Calculated properties

Calculations on gaseous Co(CO)(NO)(PF3) (name: carbonyl(nitrosyl)(trifluorophosphine)cobalt) with ωB97M-V without VV10//ωB97X-D3(BJ) (remark: not checked against measurements; spin-contaminated) yield a mean electronic polarisability at zero frequency of 13.0 Å³.